Computed values

amorphous HfO₂ surface with an OH density of 6.7 nm⁻², H2O adsorbed on a full inhibitor layer of butylphosphonic acid (bound by BuPO3H2 + OH* → PC4H10O3* + H2O; 3.3 per nm²), 1.19 nm² slab cell, gas phase at 10 Pa by transition-state theory on r²SCAN+rVV10 (remark: this method missed its lab check on layers' densities and losses; includes a rearrangement of the surface; one patch of a glass that a learned potential made) → log10 of the equilibrium fractional coverage by the intact molecule, ignoring reactions (250 °C) -4.6
Cu(100) (clean surface), ordered monolayer of the phosphonic acid C6H7O3P (R-PO(OH)2 → RPO3* + H2, R = phenyl), surface density 3.94 molecules per nm², 2 in each cell by optB88-vdW on rev-vdW-DF2 geometries (remark: not checked against measurements; noisy by about 0.05 eV) → work function of the uncoated surface 4.83 eV
trisilylamine adsorbed on bare Ge(100), with buckled dimers (p(2×2)), coverage 0.78 per nm², intact by ωB97M-V//r²SCAN+rVV10 (remark: the same calculation in r2SCAN+rVV10 missed its lab check; at best metastable, as a reacted form is lower in r2SCAN+rVV10) → adsorption energy (negative if bound) -1.04 eV
AlB₂ (P6/mmm), after r2SCAN structural relaxation by HSE06 + Boltzmann transport with a constant relaxation time (remark: the same calculation in r2SCAN missed its lab check on Hall coefficients for a constant mean free path) → ordinary weak-field Hall coefficient at 295 K (negative if electron-like) (field along a) -1.37 ×10⁻¹⁰ m³/C, ordinary weak-field Hall coefficient at 295 K (negative if electron-like) (field along c) 0.511 ×10⁻¹⁰ m³/C, ordinary weak-field Hall coefficient at 295 K (negative if electron-like) (averaged over directions) -0.741 ×10⁻¹⁰ m³/C
CH2CHNH2 adsorbed on Al/Ni-terminated NiAl(110) by rev-vdW-DF2 → zero-point energy change on adsorption 0.06 eV, net Bader charge on the adsorbate -0.39 e, work function change on adsorption (one adsorbate per 0.94 nm²) -1.16 eV, highest harmonic wavenumber of the adsorbate 3395 cm-1
V_S near the interface of amorphous HfO₂ deposited on monolayer WS₂, 1.5 Å into the monolayer WS2 from interface 1, total charge 0, reaction: the S vacancy + H2 → 2 H on its cations by r²SCAN+rVV10 + transition-state theory with a kT/h prefactor (remark: one path at one site in one model; not checked against measurements) → log10 of the zero-point-corrected forward rate per second (at 125 °C) 4.9, log10 of the zero-point-corrected forward rate per second (at 400 °C) 8.4, log10 of the zero-point-corrected reverse rate per second (at 125 °C) -0.7, log10 of the zero-point-corrected reverse rate per second (at 400 °C) 5.1
first transition state in the aqueous cleavage of the Si-Si bond of Si(SiH3)2(OH)-SiH3 (a cluster model of silicon) by water (helped by F⁻), 3 further explicit waters, etchant at 1 mol/L, direct path with no adduct; at this point: Si-O forms, Si-Si breaks and H transfer by B3LYP-D4/C-PCM → Si-Si distance (bond to the leaving group) 3.693 Å, magnitude of the imaginary frequency 35 cm-1, Si-O distance (forming bond) 1.680 Å, angle between the forming bond and the bond to the leaving group 167 degrees
gaseous 1,3-C4F6⁻, doublet, anion of: hexafluoro-1,3-butadiene by ωB97X-D3(BJ) → least positive Hirshfeld charge on one F atom -0.14 e, most positive Hirshfeld charge on one F atom -0.11 e, least positive Hirshfeld charge on one C atom -0.10 e, most positive Hirshfeld charge on one C atom -0.02 e, lowest Hirshfeld spin population on one F atom 0.00, highest Hirshfeld spin population on one F atom 0.06
gas-phase reaction SiCl2(C2H4) → SiCl2 + C2H4 by a collision-limit estimate on PBE0-D3(BJ) (remark: not checked against measurements) → log10 of an upper bound on the high-pressure rate constant in s⁻¹ (200 °C) 5.7, log10 of an upper bound on the high-pressure rate constant in s⁻¹ (300 °C) 7.9, log10 of an upper bound on the high-pressure rate constant in s⁻¹ (400 °C) 9.4
amorphous ternary oxide containing gallium and zinc in a mole ratio of 1 to 1, Zn atom (bonded to 4 O; 3.23 Å from the defect) at an O vacancy holding one H (charge +1; as H on metal; the missing O was bonded to 3 Ga; nearest metals Ga at 1.7 Å, Ga at 2.0 Å, Ga at 2.7 Å, Zn at 3.2 Å and Zn at 3.2 Å) by LAK on r²SCAN geometries (remark: such values missed their lab check; a learned potential made the glass) → quadrupole coupling C_Q of ⁶⁷Zn -27.0 MHz
Cp adsorbed on Al/Co-terminated CoAl(110) by RPBE//rev-vdW-DF2 (remark: the same calculation in rev-vdW-DF2 missed its lab check) → formation energy (against CH4(g) and H2(g)) 6.41 eV
bare Ru(0001), reacted SiHMe3 (split into C3H9Si (on Ru) and H (on Ru)), coverage 0.99 per nm² by r²SCAN on r²SCAN+rVV10 geometries (remark: other products may be lower) → work function with the adsorbate 4.29 eV